DFT results

compound  symmetry  case  functional  remark  result
HfTi2WO8  Imm2  -  r2SCAN  -  mean density of states in a window of roughly ±0.4 eV centred on E_F 0.281 states/eV per atom; spin polarisation in the vicinity of the Fermi level 74.34 %; largest atomic spin magnetic moment 1.110 Bohr magnetons
Hf2ZrNbO8  No. 25  (001)-plane biaxial strain: +0.8%  LDA  doubtful  mean density of states in a window of roughly ±0.4 eV centred on E_F 0.303 states/eV per atom
Fe3Ni3Se8  No. 12  -  rev-vdW-DF2  -  mean density of states in a window of roughly ±0.4 eV centred on E_F 0.805 states/eV per atom; spin polarisation in the vicinity of the Fermi level -12.86 %; largest atomic spin magnetic moment 0.733 Bohr magnetons
CaMgTe2Se8  No. 82  at 8 gigapascals  PBE  -  mean density of states in a window of roughly ±0.4 eV centred on E_F 0.401 states/eV per atom
SnPb4Si  No. 156  -  PBE  -  mean density of states in a window of roughly ±0.4 eV centred on E_F 0.303 states/eV per atom
NbMo3S8  P-6m2  +3% biaxial strain in the (0001) plane, other dimensions held  LDA  doubtful  mean density of states in a window of roughly ±0.4 eV centred on E_F 0.199 states/eV per atom
Cd6S3Se2Te  No. 123  -  PBE  doubtful  mean density of states in a window of roughly ±0.4 eV centred on E_F 0.158 states/eV per atom
TaW2N3  No. 190  (0001)-plane biaxial strain: +2.4%  r2SCAN  -  mean density of states in a window of roughly ±0.4 eV centred on E_F 0.476 states/eV per atom
CuCo5Se8  F-43m  on the lattice of CuCo5S8  PBEsol  -  mean density of states in a window of roughly ±0.4 eV centred on E_F 0.392 states/eV per atom
V2Sn2S7Se  No. 8  in the ferromagnetic phase  revPBE  -  mean density of states in a window of roughly ±0.4 eV centred on E_F 0.477 states/eV per atom; spin polarisation in the vicinity of the Fermi level 49.51 %; largest atomic spin magnetic moment 1.004 Bohr magnetons
one-dimensional long-period superstructure PdCu3  No. 123  +5.4% [001]/[100] shear strain  PBE  -  mean density of states in a window of roughly ±0.4 eV centred on E_F 0.287 states/eV per atom
CrTaC2  No. 166  AFM, alternating (11-20) planes  PBE  -  mean density of states in a window of roughly ±0.4 eV centred on E_F 0.275 states/eV per atom; largest atomic spin magnetic moment 2.281 Bohr magnetons; ΔE vs. ferromagnetic start -24.99 meV per Cr atom
V2GaO4  Fd-3m  -  LDA  -  mean density of states in a window of roughly ±0.4 eV centred on E_F 0.662 states/eV per atom
Ba6VSiO10  No. 121  -  PBEsol  -  mean density of states in a window of roughly ±0.4 eV centred on E_F 0.175 states/eV per atom; spin polarisation in the vicinity of the Fermi level 87.67 %; largest atomic spin magnetic moment 0.824 Bohr magnetons
Pd6Ge2Si  No. 190  -  LDA  -  mean density of states in a window of roughly ±0.4 eV centred on E_F 0.237 states/eV per atom
HfNb5N6  Cmmm  -  SCAN  -  mean density of states in a window of roughly ±0.4 eV centred on E_F 0.420 states/eV per atom
Ru4Rh2CoCuAl8  No. 65  -  WC  -  mean density of states in a window of roughly ±0.4 eV centred on E_F 0.376 states/eV per atom
TiPtSe2Te2  No. 156  -  LDA  doubtful: the average over energy may be far from the value at the Fermi level itself, and can even change the other way  mean density of states in a window of roughly ±0.4 eV centred on E_F 0.416 states/eV per atom
Hf2Ta2TiSe10  No. 156  (0001)-plane biaxial strain: +0.5%  PBE+D3(BJ)  -  mean density of states in a window of roughly ±0.4 eV centred on E_F 0.356 states/eV per atom; E_strain 0.464 meV atom⁻¹; ⟨σ_∥⟩ (tension positive) 0.683 GPa
Co2P  Pnma  -0.75% uniaxial strain along [001]  PBEsol  doubtful  mean density of states in a window of roughly ±0.4 eV centred on E_F 0.935 states/eV per atom
TiCo6Ge6  No. 191  -  PBE  -  mean density of states in a window of roughly ±0.4 eV centred on E_F 0.819 states/eV per atom
CoNi7Ge4Si4  No. 6  (010)-plane biaxial strain: -2%  PBEsol  -  mean density of states in a window of roughly ±0.4 eV centred on E_F 0.299 states/eV per atom; E_strain 5.050 meV atom⁻¹; ⟨σ_∥⟩ (tension positive) -3.252 GPa
Ni5Ge3  No. 15  (100)-plane biaxial strain: -3%  PBE  -  mean density of states in a window of roughly ±0.4 eV centred on E_F 0.516 states/eV per atom; E_strain 17.95 meV atom⁻¹; ⟨σ_∥⟩ (tension positive) -8.162 GPa
ZrNb5CN5  No. 156  -  LDA  -  mean density of states in a window of roughly ±0.4 eV centred on E_F 0.293 states/eV per atom
Nb5WC3B3  No. 156  at 7.5 gigapascals  BLYP  -  mean density of states in a window of roughly ±0.4 eV centred on E_F 0.435 states/eV per atom
La2TiAl3O9  No. 65  -  AM05  -  mean density of states in a window of roughly ±0.4 eV centred on E_F 0.200 states/eV per atom; spin polarisation in the vicinity of the Fermi level 99.24 %; largest atomic spin magnetic moment 1.008 Bohr magnetons
V13Ni3  P4/mmm  -  SCAN  -  mean density of states in a window of roughly ±0.4 eV centred on E_F 1.150 states/eV per atom
TiMn2  No. 194  -  rSCAN  -  mean density of states in a window of roughly ±0.4 eV centred on E_F 1.195 states/eV per atom
Ta4RuS8  No. 164  (0001)-plane biaxial strain: -1.5%  revPBE  -  mean density of states in a window of roughly ±0.4 eV centred on E_F 0.516 states/eV per atom
Co7AuIn4  No. 10  -  r2SCAN  -  mean density of states in a window of roughly ±0.4 eV centred on E_F 0.798 states/eV per atom; spin polarisation in the vicinity of the Fermi level -58.30 %; largest atomic spin magnetic moment 2.240 Bohr magnetons
V2WTiO8  No. 6  -  PBEsol  -  mean density of states in a window of roughly ±0.4 eV centred on E_F 0.407 states/eV per atom; spin polarisation in the vicinity of the Fermi level 59.59 %; largest atomic spin magnetic moment 1.479 Bohr magnetons
ScMn2AlAs  No. 107  AFM, alternating (001) planes  PBEsol  -  mean density of states in a window of roughly ±0.4 eV centred on E_F 0.629 states/eV per atom; largest atomic spin magnetic moment 2.144 Bohr magnetons; energy difference ΔE with respect to the ferromagnetically initialised state -13.04 meV per Mn atom